1. a shorted capacitor of tetragonal (P4mm) PbTiO3 (001) between RuO2-ended SrRuO3(001) electrodes, 9 cation planes thick, ending in PbO, cubic perovskite SrRuO3 strained to fit the film, abrupt single-domain model, planes counted from the interface that the polarization points away from: r2SCAN+rVV10 (remark: not checked against measurements) LDOS at EF (cation plane 1) 0.033 per eV per cation, LDOS at EF (cation plane 2) 0.0098 per eV per cation, LDOS at EF (cation plane 3) 0.0016 per eV per cation, LDOS at EF (cation plane 4) 0.00045 per eV per cation, LDOS at EF (cation plane 5) 0.00012 per eV per cation, LDOS at EF (cation plane 6) 0.00089 per eV per cation
2. Ni12BaB6 [R-3m], after r2SCAN structural relaxation: r2SCAN + SOC + Boltzmann transport with a constant mean free path (remark: not checked against measurements) transverse orbital magnetoresistance Δρ/ρ at Bλ = 100 T nm (averaged over three axes) 2.1 %, transverse orbital magnetoresistance Δρ/ρ at Bλ = 1000 T nm (averaged over three axes) 47 %, orbital Δρ∥/ρ0 averaged over three axes at Bℓ = 100 T·nm 0.94 %, orbital Δρ∥/ρ0 averaged over three axes at Bℓ = 1000 T·nm 19 %
3. bare Ru(0001) versus methylated amorphous SiO2 (a model of SiOCH), with 2.8 Si-CH3 and 1.4 OH per nm², initial uptake of (1-ethyl-1,4-cyclohexadiene)(ethylbenzene)ruthenium after the inhibitor trimethoxy(propyl)silane (100 Pa; a full layer wherever it stays), precursor at 10 Pa: transition-state theory on rev-vdW-DF2//r2SCAN+rVV10 (no better than guessing on published processes) (remark: this method missed its lab check on sticking probabilities; first steps on ideal surfaces, not a film's selectivity; one patch of a glass that a learned potential made; the limits are for a further step that takes 1 s or no time; the slab may have a lower form; this approach missed its lab check on selectivity; uptake on Ru(0001) is rough; uptake on SiOCH may be too low) lower estimate of log10 of the relative uptake rate, Ru(0001) vs. SiOCH, at T = 150 °C -16.1, lower estimate of log10 of the relative uptake rate, Ru(0001) vs. SiOCH, at T = 250 °C -12.5, lower estimate of log10 of the relative uptake rate, Ru(0001) vs. SiOCH, at T = 350 °C -10.1, orders of magnitude by which uptake on Ru(0001) is faster than on SiOCH at 150 °C, upper limit -13.6, orders of magnitude by which uptake on Ru(0001) is faster than on SiOCH at 250 °C, upper limit -7.8, orders of magnitude by which uptake on Ru(0001) is faster than on SiOCH at 350 °C, upper limit -4.7
4. the gas-phase dissociative electron attachment e⁻ + Rh(hfac)(C2H4) → Rh(hfac)⁻ + C2H4, hfac: hexafluoroacetylacetonato: r2SCAN-D4//ωB97X-D3(BJ) (remark: not checked against measurements) thermodynamic threshold (T = 0 K) 0.12 eV
5. SiClF3(ads) → SiF3(ads) + Cl(ads) on Si-terminated CoSi2(111): rev-vdW-DF2 TS Si···Cl distance (bond cleavage) 2.19 Å, magnitude of the TS imaginary frequency with the slab atoms held fixed 125 1/cm, net Bader charge of the adsorbate at the transition state -0.20 e, zero-point energy correction to the forward activation energy -0.03 eV
6. interstitial hydrogen in amorphous indium gallium zinc oxide (In:Ga:Zn = 2:1:3), mean over O sites coordinated by 1 Ga and 3 Zn: r2SCAN meta-GGA (remark: a learned potential made the glass; not checked against measurements) relative site energy versus the average O site (q = +1) 0.09 eV
7. polar tetragonal (P4mm) PbZr0.5Ti0.5O3(001) slab between the (001) faces of two short-circuited silver electrodes, 17 cation planes thick, ending in (Zr,Ti)O2, ordered alloy, fcc Ag strained to fit the film, abrupt single-domain model, at the interface that the polarization points toward: r2SCAN+rVV10 (remark: not checked against measurements) out-of-plane separation Δz between the film's outermost cations and the electrode's terminating plane 2.43 Å, intralayer buckling of the electrode's 1st layer 0.00 Å, σ_Bader (electrode half next to the interface) -1.49 e/nm², average atoms-in-molecules (AIM) charge q(O) of the film's outermost oxygen -1.26 e, maximum height of the film's O atoms above its outermost cation plane -0.34 Å
8. adsorbate-free GaP(110), reaction Mg(C5H5)2(g) → MgC5H5* + C5H5* (dissociative adsorption; MgC5H5 goes to the P atom and C5H5 to the Ga atom) at two bonded surface atoms (bare Ga and bare P), lateral cell area of 1.25 nm²: rev-vdW-DF2//r2SCAN+rVV10 (remark: r2SCAN+rVV10 missed its lab check on barriers; the saddle covers only part of the step) transition-state energy relative to the adsorbed state 1.11 eV, relative energy of the transition state (zero = separated reactants) 0.05 eV, reverse barrier 0.61 eV, maximum uphill energy along the reaction pathway, from any state to any later one 1.11 eV
9. an N dangling bond (backed by three Ga) near the interface of SiO2 on the polar faces of Al0.25Ga0.75N, 0.9 Å into the Al0.25Ga0.75N from interface 2, the N face, (000-1), of Al0.25Ga0.75N against SiO2, total charge 0, reaction: N• + H2 → N-H + H: LC-ωPBE (remark: one path at one site in one model; not checked against measurements) relative energy of the initial state (zero: separated neutral dangling bond and H2 gas molecule) 0.03 eV, final-state energy relative to the isolated neutral dangling bond and gas-phase H2 -0.49 eV, reaction energy for infinitely separated reactants and products -0.53 eV
10. fcc Cu, He hopping between interstitial positions, path: the lowest for long-range travel: GGA-PBEsol diffusion energy barrier 0.06 eV
11. amorphous SiO2 film surface with an areal OH density of 4.1/nm², reaction O-H* + Ru(EtCp)(dmpd) → O-Ru(EtCp)* + Hdmpd (Ru(EtCp)(dmpd) = (2,4-dimethylpentadienyl)(ethylcyclopentadienyl)ruthenium) at a full inhibitor layer of bis(dimethylamino)dimethylsilane (bound by SiMe2(NMe2)2 + H* → SiC4H12N* + C2H7N; 2.1 per nm²), supercell area 1.45 nm², p_gas = 10 Pa: transition-state theory on HSE06-D3(BJ)//r2SCAN+rVV10 (remark: not checked against measurements; one patch of a glass that a learned potential made; the slab has a lower form; with estimated vibrations) Arrhenius parameter Ea for the rate constant from the adsorbed state at 250 °C 1.32 eV, log10 k_fwd (k_fwd in s⁻¹, adsorbed reactant) at 250 °C 0.7, decadic logarithm of the reverse reaction rate constant, k in s⁻¹, at 250 °C 12.7, Ea for desorption of the gaseous product (Arrhenius, 250 °C) 1.13 eV, base-10 logarithm of the product desorption rate constant in s⁻¹ at 250 °C 8.8, log10 of the reaction probability at 250 °C -14.9
12. CH3 adsorbed on Rh(111): rev-vdW-DF2 ZPE change on adsorption 0.08 eV, total net Bader charge summed over the adsorbate atoms -0.19 e, Δφ on adsorption at 1.01 nm² per adsorbate -0.39 eV, top harmonic vibrational frequency of the adsorbed species 2744 1/cm
13. reaction RuO(EtCp)* → RuO* + (EtCp)* on Ru(0001): RPBE//rev-vdW-DF2 (remark: this method puts whole depositions too far uphill) energy of reaction with all species adsorbed separately 0.27 eV
14. cubic Y2O3 [Ia-3], Rh on the Y site (Rh(Y)), substitutional site 8a, coordination number 6 with O ligands, mean bond length at the site 2.28 Å: DD-RSH-CAM (remark: this charge state isn't settled) dNN(Rh–O) at q = 0 2.13 Å, distance of the Rh atom from the lattice site, charge 0 0.00 Å, dNN(Rh–O) at q = -1 2.20 Å, distance of the Rh atom from the lattice site, charge -1 0.00 Å, dNN(Rh–O) at q = -2 2.50 Å, distance of the Rh atom from the lattice site, charge -2 0.00 Å
15. amorphous HfO2 with 6.7 OH per nm², dichlorobis(cyclopentadienyl)hafnium adsorbed on a full inhibitor layer of butanethiol (bound by BuSH + OH* → C4H9S* + H2O; 3.3 per nm²), 1.19 nm² cell: r2SCAN+rVV10 (remark: not checked against measurements; one patch of a glass that a learned potential made) non-dissociative adsorption energy (negative if bound) -0.83 eV
16. HfZrO4 [Pc], C on O's site next to Si on Hf's site, polar orthorhombic phase, Hf and Zr in alternate (001) planes, charge -2, on the O site with 2 Hf at 2.13 to 2.25 Å and 2 Zr at 2.13 to 2.26 Å, atom: C with 1 Si at 1.82 Å, 2 Zr at 2.17 to 2.25 Å and 1 Hf at 2.29 Å, part of the defect: r2SCAN ΔSCF (remark: such values missed their lab check) C 1s XPS chemical shift vs. C on the O site (q = -2) 0.64 eV, initial-state C 1s binding-energy shift with respect to the C_O defect with charge -2 0.59 eV, final-state screening term in ΔEB(C 1s) relative to C_O(q = -2) 0.05 eV
17. RhLuGe [Pnma], r²SCAN geometry, b < a < c setting: r2SCAN + SOC + Boltzmann transport with a constant mean free path (remark: the same calculation in r2SCAN missed its lab check) ordinary RH at 295 K (H ∥ a, low-field limit, negative if electron-like) 3.46 ×10⁻¹⁰ m³/C, ordinary low-field Hall coefficient RH for B ∥ b at 295 K (negative for electrons) 2.53 ×10⁻¹⁰ m³/C, ordinary weak-field Hall coefficient at 295 K with the field along the c axis (negative for electron-like carriers) -5.40 ×10⁻¹⁰ m³/C, direction-averaged ordinary low-field Hall coefficient RH at 295 K (negative for electrons) 0.197 ×10⁻¹⁰ m³/C
18. e + ScCl2Br → Br + ScCl2+ + 2e (dissociative ionization, gas phase): CCSD(T)//ωB97X-D3(BJ) (remark: not checked against measurements) thermodynamic threshold (T = 0 K) 11.69 eV
19. bilayer of a-Al2O3 on top of a-SiO2, O atom (bonded to 1 H at 0.98 Å and 2 Al at 1.80 to 1.81 Å; bonded to the added H; 0.5 Å into the amorphous SiO2 from the interface) at interstitial H (charge +1; 1.5 Å into the amorphous SiO2 from the interface) in a stack: HSE06 ΔSCF (remark: atoms' shifts narrowly missed their lab check; one small model of the interface; includes a wider rearrangement of the stack; includes this model's interface dipole) O 1s XPS peak shift toward higher binding energy from the average position inside the amorphous Al2O3 before the defect is introduced 2.68 eV
20. GaAs [F-43m], recoiling As atom, bonded to 4 Ga, 144-atom cell at 0 K, kicked about 3° off [111], 68° from pointing at a bonded neighbour, on a line that passes 2.1 Å from the Ga atom 4.2 Å ahead, one trajectory after a recoil of 11.9 eV: HSE06 on r2SCAN geometries (remark: not checked against measurements) excess energy of the relaxed damaged cell over the undamaged cell 6.90 eV
21. amorphous oxide with a metal composition of In:Ga:Zn = 3:1:1, H atom (neighbours Zn at 1.82 Å (which has 3 O), Zn at 1.98 Å (4 O); nearest O at 2.49 and 2.70 Å) with the most spin in its sphere at an O vacancy holding two H (charge +1; as two H on metals; the missing O was bonded to 1 In and 3 Zn; nearest metals Zn at 2.0 Å, Zn at 2.1 Å, In at 2.2 Å, Zn at 2.8 Å and Zn at 3.3 Å): r2SCAN meta-GGA (remark: a learned potential made the glass; the structure isn't a minimum in HSE06; this form is never the stable one in HSE06) s-orbital spin population in the atom's PAW sphere 0.152 electrons
22. interstitial nitrogen at the coincidence boundary between RhAl(110) and the O-terminated (0001) surface of α-quartz SiO2, interfacial solute density of one atom per 1.25 nm², 10:6 surface cells in coincidence at 0°, SiO2 side strained by 0.9% and -1.1%: RPBE (remark: not checked against measurements; an idealized interface, with no sites tried inside the SiO2; the partner has distorted) E_seg at the most stable site, relative to a bulk RhAl interstitial site (negative = bound) -2.93 eV
23. Ir(111) slab with a p(2×2) array of O adatoms in threefold fcc positions (¼ monolayer), Si atom (in SiH; bonded to H, and to O and 2 Ir of the surface) of reacted SiH2 (split into SiH (on Ir and O) and H (on Ir)), at a coverage of 0.98/nm²: RPBE ΔSCF on r2SCAN+rVV10 geometries (remark: not checked against measurements; other products may be lower) ΔBE(Si 2p3/2) vs. Si bonded to 2 H in gas-phase SiH2, after adding the work function Φ of the adsorbate-free surface -3.02 eV
24. a 5-atom Al cluster on bare Ge(100), with buckled dimers (p(2×2)), lowest flat-lying form: r2SCAN+rVV10 (remark: the flat form isn't level) shortest Al-Al distance in the cluster 2.70 Å, shortest interatomic distance to Ge in the surface 2.53 Å, Bader charge transfer from the cluster to the support (positive when the cluster loses electrons) 4.17 e, net Hirshfeld spin moment of the cluster 0.0 Bohr magnetons, cluster–substrate binding energy excluding the relaxation of the detached cluster (positive = bound) 11.34 eV